We ran DFT (PBEsol) on Ag1 In1 Se4 Zn2 (#121) ((001) biaxial strain, ε = -3%) and found that its volume is 24.1 Å³/atom. When Cu2HgZrSe2Te2 (Fmm2) (+1% biaxial strain in the (100) plane) is calculated with HSE06 hybrid DFT, the volume is 27.9 Å³/atom. When Be1 Hg3 S4 (#121) ((001) biaxial strain, ε = +0.5%) is calculated with r2SCAN meta-GGA, the volume is 22.5 Å³/atom. When H4 Pt1 Sr2 (#139) is calculated with SevenNet-l3i5 (machine-learned potential), the volume is 15.0 Å³/atom. When As2 B4 In1 P3 (#160) (external pressure of 1.5 GPa) is calculated with r2SCAN meta-GGA, the volume is 14.9 Å³/atom. We ran PET-OMat-S (machine-learned potential) on Au1 Hf5 Sn1 Zr1 (#25) and found that its volume is 21.1 Å³/atom. When Ge1 Ti1 W1 (#107) is calculated with optB88-vdW, the volume is 15.7 Å³/atom. When Al1 C2 Nb4 P1 (#187) is calculated with optB88-vdW, the volume is 14.3 Å³/atom. We ran rVV10 on Pb2 S3 (#166) and found that its volume is 25.5 Å³/atom. We ran vdW-DF2 on double perovskite strontium aluminum tantalate and found that its volume is 12.6 Å³/atom. We ran HSE06 hybrid DFT on Al1 In3 S2 Se4 (#8) and found that its volume is 32.5 Å³/atom. We ran LDA+SOC on Ir1 Te2 Tl1 (#164) and found that its volume is 25.9 Å³/atom.